DFT results

Ge dangling bond (backed by two Si and one Ge) with N in place of the Ge near the interface of SiO2 on relaxed Si0.25Ge0.75(001), within Si₀.₂₅Ge₀.₇₅, 1.4 Å from interface no. 1
functional: DFT-r2SCAN
remark: one site in one model; not checked against measurements
passivation reaction energy (negative if exothermic) exchanging atoms with N2 molecules and Ge (Fermi level at mid-gap of Si0.25Ge0.75): -0.57 eV